Calculated properties

| Compound | System | Theory | Remark | Result |
|---|---|---|---|---|
| (101)-oriented α-cristobalite SiO2 with surface concentrations of 2.4 × 10¹⁴ OSi(CH3)3/cm² and 2.4 × 10¹⁴ OH/cm² | C atom (in C5H10O2; bonded to 3 H and C; one of 3 alike) of reacted tBuCOOH (turned into C6H13O2 (with CH3 from the slab, on Si)), surface coverage 0.61 nm⁻² | PBEsol ΔSCF on r2SCAN+rVV10 geometries | its lab check passed, but had no case like this; one of several forms of this termination; other products may be lower | C 1s core-electron binding energy (CEBE) from the adsorbate-free substrate's vacuum level on a scale anchored to one measured line 289.83 eV |
| bare Ir(111) surface | C atom (bonded to O and Co, and to Ir of the surface) of intact adsorbed CoCp(CO)2, surface coverage 0.98 nm⁻² | PBEsol ΔSCF on r2SCAN+rVV10 geometries | its lab check passed, but had no case like this; partly dissociated, with a bond stretched by over 18%; at best metastable, as a reacted form is lower | binding energy of the C 1s photoemission line (zero at the Fermi level, calibrated using one measured line) 285.92 eV |